Computed values

r²SCAN+rVV10 run on slab model of the orthorhombic Pca21 HfO2 (101) surface (free-standing, 12 cation layers), Ps along c, 1×2 surface mesh, O²⁻ added to and removed from the positive and negative faces respectively, 1 each per 73 Å² cell (remark: not checked against measurements; the bare film is only metastable) finished: formation energy per surface charge pair, referenced to the bare film (negative values are favorable) = -3.147 eV, shift in bulk-based ionization potential from the bare-slab value (averaged over both surfaces) = 0.10 eV